DFT results

[r2SCAN + transition-state theory with r2SCAN vibrations] vacant Pd site at the Si-terminated (100) facet of PdSi (structure type MnP), ideal, unreconstructed surface (remark: this method missed its lab check on pure metals' adatoms; its lowest form is Si vacancy plus Si on Pd's site; another, rearranged cut of this plane is lower; this ideal face wouldn't be stable in equilibrium): base-10 logarithm of the defect diffusion coefficient (cm²/s) parallel to [010] at 300 °C = -12.4
[r2SCAN + transition-state theory with r2SCAN vibrations] lutetium monosilicide (LuSi) (space group No. 63), Lu self-interstitial (remark: this method missed its lab check on diffusion in compounds; its lowest form is Lu on Si's site plus Si interstitial): lg D of the migrating defect in the [100] direction (a axis), D in cm² s⁻¹, 300 °C = -11.8
[r2SCAN + transition-state theory with r2SCAN vibrations] adsorbed silicon atom on the Si-terminated surface of (101)-oriented C11b MoSi2, non-reconstructed surface, lowest-γ termination (remark: this method missed its lab check on pure metals' adatoms; this ideal face wouldn't be stable in equilibrium): base-10 logarithm of the defect diffusion coefficient (cm²/s) parallel to [010] at 300 °C = -5.3
[RPBE + transition-state theory with r2SCAN vibrations] Ir adatom on fcc Ir(210), ideal, unreconstructed surface (remark: the same calculation in r2SCAN missed its lab check; this ideal face wouldn't be stable in equilibrium): base-10 logarithm of the defect diffusion coefficient (cm²/s) parallel to [001] at 300 °C = -13.3
[PBEsol + transition-state theory with r2SCAN vibrations] W surface vacancy of Si-terminated WSi2(101) in the C11b structure, non-reconstructed surface, lowest-γ termination (remark: the same calculation in r2SCAN missed its lab check on pure metals' adatoms; a lower path may exist; a lower form of the defect may exist; may depend on the cell's size; may not be converged with the cell's size; uses lower magnetic states in which it wasn't relaxed; this ideal face wouldn't be stable in equilibrium): base-10 logarithm of the defect diffusion coefficient (cm²/s) parallel to [010] at 300 °C = -25.5, log10 surface mass diffusivity δD [cm³/s], stoichiometric crystal, [010] direction, 100 °C = -63.0, log10 surface mass diffusivity δD [cm³/s], stoichiometric crystal, [010] direction, 300 °C = -43.5, log10 surface mass diffusivity δD [cm³/s], stoichiometric crystal, [010] direction, 400 °C = -38.1